Simulation summary

WTiTe4 (space group #187), As_Te center (next to 3 W), 1 in 16 by LDA (remark: doubtful: it includes the strain energy of another functional's geometry) -> substitution energy 0.66 eV
SrLaBi (space group #139) by PET-OMat-S (machine-learned potential) -> volume 37.1 Å³/atom
xenotime-type LuAsO4, Ge_As center, 1 in 8 by GGA-PBE (remark: doubtful: it includes the strain energy of another functional's geometry) -> substitution energy 0.57 eV
Al3PN2(110) (space group #36), 5.0 Å film by PBE+D3(BJ) -> computed smallest direct gap 2.043 eV
ordered Ga0.4Al0.6As (space group #160) by LAK (remark: doubtful: it includes the strain energy of another functional's geometry) -> formation energy -0.55 eV/atom
BAs (space group #194), two-dimensional (2D) nanosheet, 2 layers by LDA -> electron affinity 4.98 eV
ordered PdGe0.5Si0.5(010) (space group #11), 5.2 Å film by r²SCAN -> work function 4.55 eV
Si9Ge3N16 (space group P1), C substituting for N (site 3 of 16), 1 in 16 by LDA -> net spin moment of the cell 1 μB, largest spin moment on one atom 0.221 μB